Computed values

Within r²SCAN, W2B3 (#44) is found to have a formation enthalpy of -0.3 eV per atom.
Within LC-ωPBE, SnZnAg2S4 (#82) (4 GPa) is found to have a theoretical E_g of 6.8 eV.
TaLa2KS4O2 (#2) was studied in HSE06, where its theoretical direct band gap equals 2.505 eV.
Ag2In (C2/m) (on the lattice of Mg2In) was studied in r²SCAN (remark: doubtful), where its mean carrier speed at the Fermi energy equals 11.57 10⁵ m/s.
NiPtIr2 (#119) was studied in WC, where its near-Fermi-level density of states (DOS, window half-width ≈ 0.2 eV) equals 1.173 states/eV per atom and its mean carrier speed at the Fermi energy equals 3.398 10⁵ m/s.
La2AsO2 (#139) (in the Y2AsO2 lattice) was studied in r²SCAN+SOC, where its near-Fermi-level density of states (DOS, window half-width ≈ 0.2 eV) equals 0.237 states/eV per atom.
Within PET-OMat-S (machine-learned potential), B20 CoSi (P213) (+2.4% uniaxial strain along [110]) is found to have a strain energy per atom of 5.534 meV per atom and a uniaxial stress (+ tensile, − compressive) of 6.626 GPa.
Within PET-MAD-S 1.6 (machine-learned potential), AcLaLi4KCsAs4 (#8) is found to have a formation enthalpy of -1.1 eV per atom.
BeCd2MgS4 (#6) was studied in HSE06, where its theoretical E_g equals 3.1 eV.
SrZnSeO5 (C2/c) was studied in HISS, where its theoretical direct band gap equals 3.987 eV and its directionally averaged hole effective mass (harmonic mean) equals 1.921 m_0.
Hf3GeO8 (#12) (in the Ti3GeO8 lattice) was studied in DD-r²SCANH (remark: doubtful: the cells may differ in a second way, such as a distortion that only some of them made, so their differences needn't come from the stated change), where its theoretical direct band gap equals 6.022 eV.
Mo5Zr (#65) was studied in PBEsol (remark: without LO-TO splitting), where its maximum zone-center phonon frequency (no LO-TO splitting) equals 262 cm-1.
CaAg2SiS4 (I222) was studied in PET-MAD-S 1.6+D3(BJ) (machine-learned potential), where its lowest optical-branch frequency at the BZ center (negative for an imaginary mode) equals 53.04 cm-1.
ordered Al0.5Ga0.5As0.25Sb0.75 (#25) was studied in TPSS, where its formation enthalpy equals -0.2 eV per atom.
Within LDA, Pb2KRbS3 (#8) is found to have a theoretical E_g of 1.0 eV.
Within GLLB-SC, L-Mg2NF (under biaxial strain of +1% in the (110) plane) is found to have a theoretical E_g of 4.7 eV.
Within HSE06, MgSrS2O8 (#148) (under biaxial strain of +3% in the (0001) plane) is found to have a theoretical direct band gap of 7.912 eV, a strain energy per atom of 7.826 meV per atom and a mean in-plane stress σ_∥ (positive = tensile) of 3.344 GPa.
AgCsS (#187) was studied in PBEsol, where its theoretical E_g equals 0.4 eV.
Sc3Si (#221) was studied in r²SCAN, where its near-Fermi-level density of states (DOS, window half-width ≈ 0.2 eV) equals 1.692 states/eV per atom, its mean carrier speed at the Fermi energy equals 2.274 10⁵ m/s, its direction-averaged Drude plasma frequency equals 4.157 eV and its orientationally averaged ρλ figure of merit equals 8.757 10⁻¹⁶ Ω m².
Within r²SCAN, Ag8B3C (#221) is found to have a volumetric mass density of 8.619 g/cc, an average nearest-neighbor distance ⟨d_NN⟩ of 2.419 angstrom, a unit-cell parameter a of 5.591 angstrom, a mean separation ⟨d⟩ between boron and its 8 closest neighbors of 2.418 angstrom and a mean separation ⟨d⟩ between carbon and its 8 closest neighbors of 2.429 angstrom.
Within r²SCAN, SrMg3O4 (#65) is found to have an average volume per atom of 11 A^3/atom.
Within HSE06, Cu2MgSe2 (#166) is found to have a unit-cell parameter a of 3.962 angstrom, a unit-cell edge length c of 20.09 angstrom, a volumetric mass density of 5.641 g/cc and an average nearest-neighbor distance ⟨d_NN⟩ of 2.505 angstrom.
Within PBEsol, AgAu4Hf (#12) is found to have an average volume per atom of 18 A^3/atom.
Bi2AlScO6 (#8) was studied in MACE-MPA-0 (machine-learned potential), where its average volume per atom equals 14 A^3/atom.
ordered In0.75Ga0.25P0.75As0.25 (#8) was studied in r²SCAN, where its volumetric mass density equals 4.846 g/cc, its average nearest-neighbor distance ⟨d_NN⟩ equals 2.478 angstrom, its unit-cell parameter a equals 13.69 angstrom, its b lattice parameter equals 4.126 angstrom, its unit-cell edge length c equals 7.167 angstrom and its β (conventional cell) equals 99.89 °.
Within SevenNet-0 (machine-learned potential), W3Nb (#71) (8 GPa) (remark: without LO-TO splitting) is found to have a maximum zone-center phonon frequency (no LO-TO splitting) of 199 cm-1.
Within rev-vdW-DF2, CaCdPH (R-3m) is found to have a directionally averaged hole effective mass (harmonic mean) of 0.288 m_0, a Hill-averaged shear modulus G_H of 34.91 GPa, a Young's modulus E in the Hill approximation of 85.24 GPa, a C11 of 106.0 GPa and a C12 of 36.09 GPa.
Within PBEsol, TiCo2Al2 (I4/mmm) (at 4 GPa) (remark: without LO-TO splitting) is found to have a maximum zone-center phonon frequency (no LO-TO splitting) of 347 cm-1.
Within PBEsol, K5H4F (#12) (remark: doubtful) is found to have an effective mass of electrons of 0.66 m_0.
Fe5V3 (#155) was studied in r²SCAN (remark: doubtful), where its average volume per atom equals 12 A^3/atom.
Ti2GeO (#160) was studied in PBEsol, where its lowest optical-branch frequency at the BZ center (negative for an imaginary mode) equals 107.5 cm-1.
Within SCAN+rVV10, Cd6TeSe5 (Cm) (remark: doubtful: it includes the strain energy of another functional's geometry) is found to have a mixing enthalpy with respect to R3m CdSe and R3m CdTe of 9.032 meV per atom.